{"formula": "CsK2Cu3C6", "sg": "C2/m", "xc": "HSE06", "ΔE_f [eV/atom]": 0.25}